Formula  Space group  System  Method  Result
Ba3Ti2SnO9  P4/mmm  -  PBEsol  mean electron mass 0.62 electron masses
AgCrHfS4  P2/m  under uniaxial strain of +1.6% in the [100] direction  PET-OMat-S (machine-learned potential)  energy relative to the unstrained cell 1.502 meV/atom; uniaxial stress, positive in tension 1.450 GPa